Computed values

Ba substituting for La in LaCuO3 (Ama2) (1 in 6) was studied in DFT (r2SCAN) (remark: doubtful: it includes the strain energy of another functional's geometry), where its substitution energy equals 4.7 eV.
Within hybrid DFT (HSE06), the (100) surface plane of Ca₄PbTe₅ (I4/mmm) (t_film = 4.5 Å) is found to have an ionization potential of 5.4 eV.
Within vdW-DF-cx, a Fe(Co) center in CoSi₄ (P3₁21) (1 out of 6) is found to have a density of states within about 0.4 eV of the Fermi level of 0.229 states/eV per atom.
A Re(In) center in cubic InN (1 out of 16) was studied in AM05 (remark: doubtful: it includes the strain energy of another functional's geometry), where its substitution energy equals 2.2 eV.
Within PET-OMat-S+D3(BJ) (machine-learned potential), AlSI (Pmn2₁) is found to have a bulk modulus of 18 GPa.
A neutral Hf vacancy in Hf2RuAl3 (R-3m) (24-atom cell, from the pure elements) was studied in DFT-PBEsol, where its formation energy equals 3.1 eV.
Within rev-vdW-DF2, a film with its surfaces parallel to the (100) planes of YPdBC (film thickness ~9 Å, plane indexed on the ordered lattice) is found to have a density of states within about 0.2 eV of the Fermi level of 0.238 states/eV per atom.
Within hybrid DFT (HSE06), the (010) surface plane of PtSn₂ (P2₁/c) (t_film = 6.6 Å) is found to have a work function of 4.2 eV.
Within DFT (r2SCAN), Sc2Pd2Ga (Immm) is found to have a formation energy of -0.9 eV/atom.
Within DFT-PBEsol, an Y(Sr) center (12-fold site) in Sr₃Zn₂Sn₂ (C2/m) (1 out of 15) is found to have a density of states within about 0.4 eV of the Fermi level of 0.512 states/eV per atom.
Within DFT (r2SCAN), the (110) surface plane of Nb₃Rh (Fm3̄m) (t_film = 4.5 Å) is found to have a mean distance to the nearest neighbour of 2.623 Å, a distance between the film's outermost nuclei of 2.204 Å and a shortest distance between two atoms of 2.618 Å.
Within DFT-PBEsol, the (100) surface plane of Fe₄Ni₅ (I4/mmm) (t_film = 3.8 Å) is found to have a surface energy of 2.7 J/m2.